MnMgS<sub>2</sub> (space group No. 17) was studied in r²SCAN, where its total magnetic moment per atom equals 0.00 Bohr magnetons per atom.
ZrBa<sub>3</sub>O<sub>5</sub> (space group No. 8) was studied in HSE, where its total magnetic moment per atom equals 0.00 Bohr magnetons per atom.
Al<sub>4</sub>Mo<sub>2</sub>Eu (space group No. 139) was studied in r²SCAN, where its total magnetic moment per atom equals 0.94 Bohr magnetons per atom.
LuO(OH) (lutetium oxyhydroxide) (space group No. 31) was studied in r²SCAN+D4, where its total magnetic moment per atom equals 0.00 Bohr magnetons per atom.
Li2CuBr4 (space group C2/m) was studied in r²SCAN, where its total magnetic moment per atom equals 0.00 Bohr magnetons per atom.
BeCeSi<sub>2</sub> (space group No. 63) was studied in r²SCAN, where its total magnetic moment per atom equals 0.00 Bohr magnetons per atom.
Within r²SCAN0, BeCl<sub>2</sub> (beryllium chloride) (space group No. 199) is found to have a total magnetic moment per atom of 0.00 Bohr magnetons per atom.
orthorhombic LuFeO3 (space group Pnma) was studied in r²SCAN+U, where its total magnetic moment per atom equals 0.00 Bohr magnetons per atom. Measurements on it find a saturation moment per atom of 0.0108 μB (orthoferrite, in a saturating field, weak ferromagnetic moment of canted antiferromagnet).